Task: estimate the HSE12s result for K<sub>2</sub>HSBr(0 1 0) (P2<sub>1</sub>/m, no. 11) (12.0 Å film).
Answer: calculated smallest direct gap 4.074 eV

Q: What does HSE06 hybrid DFT give for the (101) surface of Rb2OsO4 (I-42m) (10.2 Å film)?
A: The electron affinity is 2.54 eV.

Q: What does HSE06 hybrid DFT give for Cu<sub>2</sub>ZnSnSeTe<sub>3</sub>(0 1 0) (Cm, no. 8) (8.5 Å film) (remark: doubtful: it includes the strain energy of another functional's geometry)?
A: The surface energy is 0.45 J/m2.

Task: estimate the MACE-MPA-0 (machine-learned potential) result for Rh<sub>2</sub>Ga<sub>2</sub>Ge (P-3m1, no. 164).
Answer: bulk modulus 142 GPa

Q: What does DFT (PBEsol) give for strontium substituting for tantalum in TaCo<sub>2</sub>Al (Fm-3m, no. 225) (1 in 8)?
A: The density of states within about 0.4 eV of the Fermi level is 0.589 states/eV per atom, the spin polarisation near the Fermi level is 10.90 %, the net spin moment of the cell is 11.99 μB and the largest spin moment on one atom is 0.876 μB.

Task: estimate the DFT (PBEsol) result for FePtPd<sub>3</sub>Ni<sub>3</sub> (P-4m2, no. 115).
Answer: density of states within about 0.4 eV of the Fermi level 1.226 states/eV per atom, spin polarisation near the Fermi level -45.86 % and largest spin moment on one atom 3.146 μB

Task: estimate the DFT (PBEsol) result for Fr<sub>3</sub>FeF<sub>6</sub>(1 1 0) (Fm-3m, no. 225) (6.8 Å film).
Answer: calculated band gap 1.61 eV

Task: estimate the HSE06 hybrid DFT result for Sc<sub>3</sub>Hf<sub>2</sub>ZrN<sub>6</sub>(0 1 0) (C2/m, no. 12) (14.3 Å film).
Answer: calculated band gap 0.00 eV